compound	symmetry	theory	remark	ΔEf [eV/atom]	observed
In2Sr3O6	I4/mmm	LAK	doubtful: it includes the strain energy of another functional's geometry	-2.52	-
Al2Ag2La	I4/mmm	GGA-PBEsol	-	-0.37	-
Al4Ga2P3Sb3	P-4m2	PET-MAD-S 1.6+D3(BJ) (machine-learned potential)	-	-0.36	-
Cu4Zr6TiY	I4mm	MACE-MPA-0 (machine-learned potential)	-	-0.09	-
Li3AsO4 (lithium arsenate)	P-43n	SevenNet-0 (machine-learned potential)	-	-1.84	Li3AsO4 (Pmn21): formation enthalpy = -1702.4 kJ/mol (298 K)
PtLaAsO	P4/nmm	HSE	doubtful: it includes the strain energy of another functional's geometry	-2.03	-
Sn6CuPt3	R-3m	SCAN+rVV10	doubtful: it includes the strain energy of another functional's geometry	-0.47	-
PtPbF6	R-3m	r²SCAN	doubtful	-1.98	-
AlBSb2	R3m	GGA-PBEsol	-	0.33	-
Al4Cu2Ru	Cmmm	r²SCAN	-	-0.44	-
Cu2AuLa	Cmcm	BLYP	-	-0.43	-
Hf2BiKO6	R3	HSE	doubtful: two programs disagree under PBEsol	-2.80	-
beta-Cr2N	P-31m	HSE	doubtful: it includes the strain energy of another functional's geometry	0.42	formation enthalpy = -25.2 kcal/mol (hexagonal)
MnCuRbTe2	I-4m2	HSE	-	-0.80	-
Sr2IrZn	P21/m	GGA-PBEsol	-	-0.24	-
Ti4RuPd	P4/mmm	optPBE-vdW	-	-0.49	-